DFT results

1. La₄CSeS (Imma): r²SCAN computed VBM–CBM gap 0.0 eV
2. VRb₂Br₅ (I4mm): r²SCAN degree of spin polarisation around E_F 100 %, maximum site-projected spin moment 1.967 Bohr magnetons